First-principles data

compound & symmetry & system & theory & remark & result \\
\hline
Ti$_3$Mn$_2$Ru & P4/mmm, #123 & - & DFT-r2SCAN & doubtful & N(E) within ~0.4 eV of E$_F$ 0.682 states/eV per atom; near-E$_F$ spin polarization -55.89 %; highest zone-center phonon frequency of the computed cell 319.3 cm-1; max. atomic spin moment m$_s$ 2.056 μB \\
GaAl$_2$As$_3$ & Imm2, #44 & at 2 GPa & GFN1-xTB (tight binding) & - & V/N 21.8 Å^3/atom \\
Pt4SiP & R-3m & - & DFT-PBEsol & - & out-of-plane (c-axis) ρλ product 8.018 10⁻¹⁶ Ω m² \\
MoNi$_2$ & P6/mmm, #191 & - & MACE-MPA-0 (machine-learned potential) & - & E$_f$ -0.05 eV atom⁻¹ \\